[PBEsol+DMFT] TaIrNiZn (I-4m2), iron at the iridium position, on 1 of 8 sublattice sites: largest local d moment surviving at long times in the paramagnet = 0.205 Bohr magnetons, largest instantaneous d-shell magnetic moment = 1.735 Bohr magnetons
[PBEsol+DMFT] CaTiGe2O7 (C2): largest local d moment surviving at long times in the paramagnet = 0.000 Bohr magnetons, largest instantaneous d-shell magnetic moment = 1.154 Bohr magnetons
[PBEsol+DMFT] Fe2CoGe(110) (F-43m), slab thickness = 6.0 Å: largest local d moment surviving at long times in the paramagnet = 2.545 Bohr magnetons, largest instantaneous d-shell magnetic moment = 2.755 Bohr magnetons
[PBEsol+DMFT] LuFe4Al8 (I4/mmm): largest local d moment surviving at long times in the paramagnet = 0.975 Bohr magnetons, largest instantaneous d-shell magnetic moment = 1.917 Bohr magnetons
[PBEsol+DMFT] VAu7Cu8 (I4/mmm), middle impurity pair: largest local d moment surviving at long times in the paramagnet = 2.944 Bohr magnetons, largest instantaneous d-shell magnetic moment = 3.223 Bohr magnetons
[PBEsol+DMFT] ZrMn4In (F-43m), niobium at the zirconium position, on 1 of 4 sublattice sites: largest local d moment surviving at long times in the paramagnet = 1.158 Bohr magnetons, largest instantaneous d-shell magnetic moment = 2.317 Bohr magnetons
[PBEsol+DMFT] Fe2CoNi3(100) (Cmmm), slab thickness = 6.9 Å: largest local d moment surviving at long times in the paramagnet = 2.765 Bohr magnetons, largest instantaneous d-shell magnetic moment = 2.899 Bohr magnetons
[PBEsol+DMFT] MgFeRhPt (F-43m), neutral magnesium monovacancy, simulation box of 32 atoms: largest local d moment surviving at long times in the paramagnet = 2.984 Bohr magnetons, largest instantaneous d-shell magnetic moment = 3.101 Bohr magnetons
[PBEsol+DMFT] FeBiO4 (I41md), (110) surface, 4.8 Å film: largest local d moment surviving at long times in the paramagnet = 2.733 Bohr magnetons, largest instantaneous d-shell magnetic moment = 3.034 Bohr magnetons
[PBEsol+DMFT] MnCo2Al (Fm-3m), Ti substituting for Mn, 1 in 8: largest local d moment surviving at long times in the paramagnet = 3.222 Bohr magnetons, largest instantaneous d-shell magnetic moment = 3.448 Bohr magnetons
[PBEsol+DMFT] ScNi7 (P-6m2), zinc at the nickel position (site 3 of 3), on 1 of 21 sublattice sites: largest local d moment surviving at long times in the paramagnet = 0.238 Bohr magnetons, largest instantaneous d-shell magnetic moment = 1.048 Bohr magnetons
[PBEsol+DMFT] Ni3Fe (P63/mmc): largest local d moment surviving at long times in the paramagnet = 2.519 Bohr magnetons, largest instantaneous d-shell magnetic moment = 2.750 Bohr magnetons